| Crystal | Symmetry | Theory | Result |
|---|---|---|---|
| Ge2S3F2 | P-3c1 | r2SCAN+rVV10 | atomic volume 22 A^3/atom |
| Y$_2$Rh$_3$AuHg$_2$ | Pm | r2SCAN+rVV10 | mass per unit volume 12.38 g/cc; formation energy with respect to competing phases 35 meV atom⁻¹; crystal binding energy relative to isolated atoms 4.51 eV atom⁻¹; N(E$_F$) 0.41 per eV per atom |
| Ni$_3$TiO$_5$ | P1 | r2SCAN+U | mass per unit volume 5.75 g/cc; formation energy with respect to competing phases 40 meV atom⁻¹ |
| TiRuO$_4$ | I4$_1$/a | DFT-r2SCAN | shear modulus 104 GPa; elastic modulus (E) 275 GPa |
| Pd$_5$B | P2$_1$/c | anisotropic Eliashberg theory in PBEsol | superconducting transition temperature from anisotropic Eliashberg theory 0.0 K |
| AgBO$_2$ | I$\bar{4}$m2 | DFT-HSE06 | calculated smallest direct gap 3.49 eV |
| Co$_2$Ti$_3$N$_3$ | I4/mmm | DFT-r2SCAN | maximum on-site magnetic moment 1.78 Bohr magnetons; saturation magnetic polarisation J$_s$ 0.49 T; absolute spin polarisation at the Fermi level 15 %; FM stabilisation energy against the most favourable competing order 7.7 meV per magnetic atom |
| V$_2$SiO$_6$ | Cm | r2SCAN+U | calculated bandgap energy 1.7 eV |
| SrMn$_3$HfN$_5$ | P4/nmm | DFT-r2SCAN | mass per unit volume 6.78 g/cc; formation energy with respect to competing phases 23 meV atom⁻¹; crystal binding energy relative to isolated atoms 5.16 eV atom⁻¹; N(E$_F$) 0.18 per eV per atom |
| RbNiO$_2$ | P$\bar{1}$ | DFT-r2SCAN | magnetization M 0.0 μB per atom |
| Zr$_4$V$_3$CrAs$_4$ | Pm | DFT-PBEsol | atomic volume 16 A^3/atom |
| MnZrN$_2$ | P3m1 | DFT-r2SCAN | net magnetization after relaxing the spin orientations 0.00 T; net moment per magnetic atom from an unconstrained noncollinear calculation 0.00 Bohr magnetons |